We ran r²SCAN on HSE06 geometries on the point defect N_O in rutile germanium dioxide (charge 0, spin 1/2, about C2v symmetry, nucleus: Ge with 5 O at 1.88 to 1.89 Å and 1 N at 1.93 Å, 1.93 Å from the atom with the most spin) and found that its ⁷³Ge quadrupolar coupling constant is -14.8 MHz and its ∫(ρ↑ − ρ↓) dV over the atom's Voronoi cell is -0.008 electrons.
When a nearest-neighbor H_i–Ge_Si pair in beta-silicon nitride (charge 0, spin 1/2, about Cs symmetry, nucleus: Ge with 3 N at 1.85 to 1.88 Å, part of the defect and with the most spin) is calculated with r²SCAN on HSE06 geometries (remark: this charge is never the stable one), the ⁷³Ge quadrupolar coupling constant is 17.3 MHz and the ∫(ρ↑ − ρ↓) dV over the atom's Voronoi cell is 0.500 electrons.